Calculations on the etch step *RuI + *I → RuI2(g) (the Ru is an adatom, and takes I from the terrace) on Ru(0001) with 4.0 I per nm² on its terrace (1.01 nm² cell) with transition-state theory on RPBE//r2SCAN+rVV10 (remark: not checked against measurements; its electronic state is in doubt; the products lie above the transition state) yield a log10 of the rate constant of crossing the barrier in s⁻¹ (25 °C) of 8.6, a log10 of the rate constant of crossing the barrier in s⁻¹ (250 °C) of 10.3 and a log10 of the rate constant of crossing the barrier in s⁻¹ (600 °C) of 11.1.